crystal, system, theory, remark, magnitude of the doping-induced change in the vacuum-level step [eV]
freestanding (1̄11)-oriented monoclinic ZrO₂ (P21/c) thin film with a thickness of 6 cation layers, "with 2 H2O taken up on each face, doped with 1 Ti for Zr per 44 Å² cell, dopants in the middle layers", r2SCAN on r2SCAN+rVV10 geometries, not checked against measurements; sensitive to the arrangement of H, 0.07